Simulation summary

| Formula | Space group | System | Theory | r2SCAN-BTE phonon thermal conductivity at 30 K, maximised over all directions [W m⁻¹ K⁻¹] | Directionally averaged lattice thermal conductivity κl at 30 K for a monoisotopic composition (Peierls–Boltzmann equation, r2SCAN) [W m⁻¹ K⁻¹] | Four-phonon (4ph) share of scattering among the phonons responsible for heat transport at 30 K from the Peierls–Boltzmann equation in r2SCAN [%] | Thermal-conductivity-weighted median phonon mean free path at 30 K from r2SCAN BTE calculations [nm] | Lattice thermal conductivity along the a axis at 30 K from the Boltzmann transport equation with r2SCAN [W m⁻¹ K⁻¹] | b-axis lattice thermal conductivity at 30 K from the Boltzmann transport equation with r2SCAN [W m⁻¹ K⁻¹] |
|---|---|---|---|---|---|---|---|---|---|
| K3AuS2 | R-3c, No. 167 | temperature: 30 | r²SCAN | 59.02 | 51.89 | 0.5 | 2146.4 | 47.33 | 47.33 |